Computed values

When an ordered monolayer of the phosphonic acid C11H25O3P (R-PO(OH)2 → RPO3H* + ½ H2, R = undecyl) on bare (0001)-oriented cobalt surface (packing density 4.76 molecules/nm², 1 per supercell) is calculated with rev-vdW-DF2 (remark: not checked against measurements; uncertain by about 0.2 μB), the change in spin moment of the ferromagnetic slab upon adsorption is 0.0 μB per molecule.
When an ordered monolayer of the thiol C4H10S (R-SH → RS* + ½ H2, R = butyl) on bare (111)-oriented nickel surface (packing density 4.81 molecules/nm², 1 per supercell) is calculated with optB88-vdW on rev-vdW-DF2 geometries (remark: not checked against measurements; uncertain by about 0.2 μB), the change in spin moment of the ferromagnetic slab upon adsorption is -0.5 μB per molecule.